Calculated properties

Rb2O2 (Immm); DFT (r2SCAN); Pugh ratio (K/G): 2.70; speed of longitudinal sound waves: 3.41 km s⁻¹; transverse acoustic velocity: 1.70 km s⁻¹; mean acoustic wave velocity: 1.90 km s⁻¹; Debye temperature: 202 K; minimum lattice contribution to the thermal conductivity: 0.48 W m-1 K-1
AgBa₅In₄ (P4/mmm); DFT (r2SCAN); average QTAIM atomic volume of Ba: 31.2 Å^3; average QTAIM atomic volume of Ag: 40.6 Å^3; average QTAIM atomic volume of In: 45.4 Å^3